First-principles data

formula	symmetry	functional	net moment [μB per atom]
TlTeS2	C2	PBE	0.00
Mg2CuAl3	P63/mmc, #194	r2SCAN	0.00
LiCu2VO4	Pc, #7	r2SCAN	0.00
Rb13O7	Imm2	r2SCAN	0.05